Calculated properties

## amorphous Y$_{0.6}$Ti$_{0.4}$O$_{1.7}$ on 4H-SiC
dielectric-dependent PBE0 results
remark: a learned potential made the glass
computed insulator band gap: 5.47 eV

## amorphous Sr$_{0.7}$Si$_{0.3}$O$_{1.3}$ on 4H-SiC
dielectric-dependent PBE0 results
remark: a learned potential made the glass
computed insulator band gap: 5.76 eV